Calculated properties

When NbHfSTe3 in P3m1 is calculated with RPA@r2SCAN, the formation energy is -0.81 eV per atom.

We ran LDA on Ag$_4$Ni$_5$ in I4/mmm (remark: doubtful: it includes the strain energy of another functional's geometry) and found that its formation energy is 0.15 eV per atom.

We ran r2SCAN+SOC on chalcopyrite zinc tin antimonide and found that its formation energy is -0.11 eV per atom.

When Fe$_4$Cd$_3$Ge in P4/mmm is calculated with AM05 (remark: doubtful: it includes the strain energy of another functional's geometry), the formation energy is 0.27 eV per atom.

We ran optB86b-vdW on dinickel silicide (Ni$_2$Si) in Fm$\bar{3}$m and found that its formation energy is -0.38 eV per atom. Experiment gives Ni2Si (Pnma) a formation enthalpy of -33.5 kcal/mol, or -0.484 eV/atom (298 K, listed as formation energy).

We ran PET-OMat-S (machine-learned potential) on Ni$_2$CuIn in Pmmn and found that its formation energy is -0.07 eV per atom.

When FeCoNi4 in P21/m is calculated with PET-OMat-S (machine-learned potential), the formation energy is -0.04 eV per atom.

When Na$_2$LiAu$_3$C$_6$ in R32 is calculated with LDA, the formation energy is 0.51 eV per atom.

When Li$_4$RhO$_4$ in I4/m is calculated with SevenNet-l3i5 (machine-learned potential), the formation energy is -1.49 eV per atom.

When PdPt6Sn4 in P3m1 is calculated with r²SCAN (remark: doubtful: it includes the strain energy of another functional's geometry), the formation energy is -0.37 eV per atom.

We ran RPA@PBEsol on CoNiAl$_5$ in R3m (remark: doubtful: it includes the strain energy of another functional's geometry) and found that its formation energy is -0.19 eV per atom.

We ran r2SCAN+rVV10 on SrHfGe$_2$O$_6$ in F$\bar{4}$3m and found that its formation energy is -2.48 eV per atom.

When V$_2$Mn$_3$CoGa$_2$ in R3m is calculated with r²SCAN (remark: doubtful), the formation energy is -0.26 eV per atom.

When H$_8$TiP$_2$F$_6$ in P$\bar{3}$m1 is calculated with rev-vdW-DF2, the formation energy is -1.43 eV per atom.

We ran PBEsol on AgGaClBr$_3$ in P1 and found that its formation energy is -0.84 eV per atom.

We ran r²SCAN on CdHg3MgSe5 in Imm2 and found that its formation energy is -0.58 eV per atom.

When Pt2Ni3B2 in C2/m is calculated with r²SCAN, the formation energy is -0.24 eV per atom.

When Hf$_5$C$_4$As in Immm is calculated with GAM, the formation energy is -0.18 eV per atom.

We ran r²SCAN on Ti$_3$Rh$_6$SnPb$_2$ in Immm and found that its formation energy is -0.60 eV per atom.

When BeHg2SSe2 in Cmc21 is calculated with PBEsol, the formation energy is -0.41 eV per atom.

When KCaSn2O6 in Cmmm is calculated with SevenNet-0 (machine-learned potential), the formation energy is -1.77 eV per atom.

When CdPtSi in Pnma is calculated with MACE-MPA-0 (machine-learned potential) (remark: doubtful: it relaxed to a cell whose proportions differ from the given one's by over 8%), the formation energy is -0.40 eV per atom.

When LaH2I in R-3m is calculated with HSE06+D3(BJ) (remark: doubtful: it includes the strain energy of another functional's geometry), the formation energy is -1.24 eV per atom.

When PdRh$_3$Ni$_4$As$_2$P$_2$ in P1 is calculated with HSE06 (remark: doubtful: it includes the strain energy of another functional's geometry), the formation energy is -0.66 eV per atom.